First-principles data

the gas-phase reaction Ti(NMe2)4 + H2O → Ti(NMe2)3(OH) + HNMe2 by ωB97M-V//PBE0-D3(BJ) (remark: not checked against measurements; the barrier from the reactants' complex may be much higher) -> apparent enthalpy barrier of the single step at 298 K, relative to infinitely separated reactants 4.4 kJ/mol, single-step activation free energy from separated reactants at 298 K and 1 bar 53 kJ/mol, single-step activation free energy from separated reactants at 500 K and 1 bar 85 kJ/mol, single-step activation free energy from separated reactants at 700 K and 1 bar 117 kJ/mol
bimolecular gas-phase abstraction step H + SiH2Cl2 → SiH2Cl + HCl by PW6B95-D3(BJ)//ωB97X-D3(BJ) (remark: the same calculation in ωB97M-V missed its lab check on activation energies; part of the path wasn't followed, so the barrier may be higher) -> enthalpy of activation at 298 K (doublet pathway, from separated reactants) 40.4 kJ/mol
the gas-phase reaction SiH3(NEt2) + HF → SiH2F(NEt2) + H2 by r²SCAN-D4//PBE0-D3(BJ) (remark: not checked against measurements; the barrier from the reactants' complex may be much higher) -> apparent enthalpy barrier of the single step at 298 K, relative to infinitely separated reactants 75.6 kJ/mol
the gas-phase reaction MoO2Br2 + Si(OH)2(OSiH3)2 → MoO(OSi(OH)(OSiH3)2)(OH)Br2, second reactant: a molecular model of a geminal silanol; surface modeled: silica by r²SCAN-D4//ωB97X-D3(BJ) (remark: not checked against measurements) -> enthalpy barrier at 298 K with respect to the free reactants on the singlet potential energy surface 44.8 kJ/mol